First-principles data

compound, space group, case, theory, B0 [GPa]
GeSi8C, R3m, -, DFT (r2SCAN), 101
B2 C1 La1, "R-3m, rhombohedral", -, MACE-MPA-0 (machine-learned potential), 150
N2 S1 Se1 Te1 Y4, "P-1, triclinic", "80% unlike-species pairs, P-1 ordering", SevenNet-l3i5+D3(BJ) (machine-learned potential), 59
Cd1 Se2 Te4 Zn5, "P3m1, trigonal", -, PET-MAD-S 1.6 (machine-learned potential), 48
Co7 Fe2 Ni3, "Cm, monoclinic", -, EAM (force field), 169
Al1 Co3 Cu3, "Imm2, orthorhombic", -, PET-OMat-S (machine-learned potential), 154
Ca1 I2 O6, "C2/c, monoclinic", -, MACE-MPA-0 (machine-learned potential), 21
Ca2 Cu9 Sr1, "R-3m, rhombohedral", -, MACE-MPA-0 (machine-learned potential), 66